{"compound": "Y6AuC3", "space_group": "P21/m", "method": "r2SCAN", "electronic DOS at the Fermi energy [per eV per atom]": 0.54}
{"compound": "Au₆CuPd₅", "space_group": "#71", "method": "r2SCAN", "electronic DOS at the Fermi energy [per eV per atom]": 0.42}
{"compound": "Cu9Fe9S16", "space_group": "P-42m", "method": "r2SCAN", "electronic DOS at the Fermi energy [per eV per atom]": 0.27}
{"compound": "GaHfGe", "space_group": "#63", "method": "r2SCAN", "electronic DOS at the Fermi energy [per eV per atom]": 0.36}